DFT results

formula  case  functional  remark  result
w-aluminium nitride  magnesium atom occupying an aluminum lattice site adjacent to a beryllium atom occupying an aluminum lattice site, q = -1, S = 1/2, approximate Cs symmetry  DFT-HSE06  -  total spin population on the Al atoms 0.00 electrons; total spin population on the Be atoms -0.01 electrons; total spin population on the Mg atoms 0.03 electrons; total spin population on the N atoms 0.97 electrons
alpha-aluminium oxide  fluorine atom occupying an oxygen lattice site adjacent to a fluorine atom occupying an oxygen lattice site, -1 charge state, S = 1/2, symmetry close to C1  DD-PBE0 on HSE06 geometries  this charge is never the stable one  total spin population on the Al atoms 0.66 electrons; total spin population on the F atoms 0.05 electrons; total spin population on the O atoms 0.28 electrons